{"compound": "Hf₂ZrTa₃Mn₆", "space_group": "Cmmm", "method": "r2SCAN+rVV10", "V/N [A^3/atom]": 14.8}
{"compound": "MgCd₂Ti₃Ru₃Ir₃", "space_group": "Imm2", "method": "LAK", "remark": "doubtful: it includes the strain energy of another functional's geometry", "ΔH_f [eV/atom]": -0.45}